[harmonic transition-state theory on rev-vdW-DF2] bond-breaking step CHCO* → CHC* + O* on oxygen-precovered rhodium (111), 6.0 O nm⁻², 1.01 nm² cell (remark: this method missed its lab check on clean surfaces' barriers; the barrier may be too high, as the path starts above the reactants' lowest state; the layer rearranges into a higher form than its reference, and a lower one may exist): log10 of the rate constant of the forward reaction in s⁻¹ at 200 °C = -13.9, log10 of the rate constant of the forward reaction in s⁻¹ at 300 °C = -9.3, log10 of the rate constant of the forward reaction in s⁻¹ at 400 °C = -6.0, common logarithm of the rate constant of the back reaction in s⁻¹ per site, at 300 °C and unit coverages = 0.0
[harmonic transition-state theory on RPBE//rev-vdW-DF2] the reaction Ti(CH3C(CH3)O)* → Ti* + CH3C(CH3)O* on N/Ti-terminated TiN(100): log10 of the rate constant of the forward reaction in s⁻¹ at 200 °C = -7.3, log10 of the rate constant of the forward reaction in s⁻¹ at 300 °C = -3.9, log10 of the rate constant of the forward reaction in s⁻¹ at 400 °C = -1.4, common logarithm of the rate constant of the back reaction in s⁻¹ per site, at 300 °C and unit coverages = 13.1
[harmonic transition-state theory on RPBE//rev-vdW-DF2] Ta(NH)F₃_ad + H_ad → Ta(NH)F₂_ad + HF_ad on TaN(101̄1) (ε phase, N-terminated) (remark: only an estimate, as no saddle converged; a reactant or product has no intact minimum): log10 of the forward rate coefficient in s⁻¹ per surface site at 200 °C, for unit coverages of the reactants = -17.9, log10 of the forward rate coefficient in s⁻¹ per surface site at 300 °C, for unit coverages of the reactants = -12.3, log10 of the forward rate coefficient in s⁻¹ per surface site at 400 °C, for unit coverages of the reactants = -8.4
[harmonic transition-state theory on rev-vdW-DF2] reaction of adsorbed acac with adsorbed O to give adsorbed CH₃C(O)CHC(CH₂)O and OH on Mo(111), acac: acetylacetonate (remark: this method missed its lab check on barriers): log10 of the forward rate coefficient in s⁻¹ per surface site at 200 °C, for unit coverages of the reactants = 5.5, log10 of the forward rate coefficient in s⁻¹ per surface site at 300 °C, for unit coverages of the reactants = 6.7, log10 of the forward rate coefficient in s⁻¹ per surface site at 400 °C, for unit coverages of the reactants = 7.5, common logarithm of the rate constant of the back reaction in s⁻¹ per site, at 300 °C and unit coverages = 8.6